When triclinic Gd₇Ni₈AlO₁₆ (P1̄) is calculated with DFT-HSE06 (remark: the magnetic order is undecided), the net moment is 1.28 μB per atom.